ordered SnHf0.5Ti0.5O3 (Amm2, No. 38), +2.4% uniaxial strain along [001] by PBEsol -> cell volume per atom 13.5 Å³ per atom
In3P2As (P3m1, No. 156) by PET-OMAD-S (machine-learned potential) -> lowest Γ-point phonon frequency excluding acoustic modes (imaginary reported as negative) 42.81 cm-1